Calculated properties

PBE gives ordered PbTe₀.₅S₀.₅ (space group P4/mmm) (remark: doubtful: the gap is so narrow that the bands may be crossed or inverted) a computed bandgap of 0.13 eV.